monoclinic hafnium oxide, Nb-Sr pair (Nb$_\text{Hf}$–Sr$_\text{Hf}$), charge -2, spin 1/2, about C1 symmetry, nucleus: O with 1 Nb at 2.04 Å and 2 Hf at 2.06 to 2.12 Å, 2.04 Å from the atom with the most spin | r2SCAN on HSE06 geometries (remark: in a test radical the isotropic part was over 25% off the all-electron value) | isotropic ¹⁷O hyperfine coupling a -0.82 MHz | axial ¹⁷O hyperfine coupling b (A∥ = a + 2b) -3.56 MHz
CH$_{3}$CHI on EtCp-precovered Ru(0001) (1.9 EtCp/nm²), lateral cell area: 1.59 nm² | r2SCAN+rVV10//rev-vdW-DF2 (remark: the same calculation in rev-vdW-DF2 missed its lab check on clean surfaces; the clean surface's cell may differ in width) | change in adsorption energy from the clean surface (positive if weaker) 0.27 eV
amorphous TaC with one Ta atom replaced by Li, unweighted average over sites | PBEsol on r2SCAN geometries (remark: not checked against measurements; a learned potential made the glass; other atoms move most in some hops; some hops don't start from their lowest state; only 2 sites gave a value; sites were chosen for an easy hop of the host's atom) | barrier to hop into a neighbouring Ta vacancy 0.14 eV | activation energy of the vacancy hop relative to Ta's own (barrier difference less binding) -1.14 eV
layer of adsorbed N(CH$_{3}$)$_{3}$ on the Al/Cu-terminated (001) facet of η2-CuAl (lattice axes ordered b < c < a), lateral cell area: 1.23 nm² | r2SCAN+rVV10//rev-vdW-DF2 (remark: not checked against measurements) | mean adsorption energy per adsorbate (negative if bound) (0.8 per nm²) -1.38 eV | mean adsorption energy per adsorbate (negative if bound) (1.6 per nm²) -1.32 eV | mean adsorption energy per adsorbate (negative if bound) (2.4 per nm²) -1.22 eV
4H-silicon carbide in P6$_{3}$mc, no. 186, defect pair of Cl substituting for C and vanadium substituting for Si, on the quasi-cubic site of C and the quasi-cubic site of Si, net spin 2 μB at charge +2 and 3 μB at charge +1 | HISS (remark: the spin is unsure; other motions may carry the capture; the carrier moves to other atoms on the way, and a lower barrier may exist; such barriers missed their lab check, and real ones can be far lower) | Marcus capture barrier (electron capture at charge +2) 0.10 eV
amorphous InGaZnO4 with 6.9 OH per nm², band of the antisymmetric C-H stretch of CH3 bonded to N (the higher in wavenumber of 2 such; 2 modes per cell) at the reacting site before the step O-H* + O-SiMe2(NMe2)* → (O)2SiMe2* + HNMe2 (earlier: SiMe2(NMe2)2 binds at O-H and loses NMe2 as HNMe2), 1.2 nm² cell | rev-vdW-DF2 (remark: one small patch, and a learned potential made the glass) | mean length of the stretching bonds 1.101 Å
amorphous SiO$_{2}$ slab bearing 4.1 OH per square nanometer of surface, band of the antisymmetric C-H stretch of CH2 bonded to C and N (one mode per cell) at the reacting site after the step O-H* + (O)2Hf(NEtMe)2* → (O)3Hf(NEtMe)* + HNEtMe (earlier: Hf(NEtMe)4 binds at O-H and loses NEtMe as HNEtMe, then the grafted group loses NEtMe as HNEtMe to another O-H), A$_{cell}$ = 1.5 nm² | DFT-PBEsol (remark: not checked against measurements; one small patch, and a learned potential made the glass; the product may have lower forms) | infrared intensity (per cell, field normal to the surface) 14 km/mol
the aqueous conversion of [Ni(C3H4N2)2(OH)(H2O)3]⁺ (octahedral, triplet, ligand bound by 2 ring N, protonated at ring N ×2) to [Ni(C3H3N2)(C3H4N2)(H2O)4]⁺ (octahedral, triplet, ligand bound by 2 ring N, protonated at ring N), balanced by liquid water; ligand, in any protonation state: imidazole | r2SCAN-D4/SMD//B3LYP-D4 with no outer waters (remark: not checked against measurements) | standard Gibbs energy change at 25 °C 5.8 kJ/mol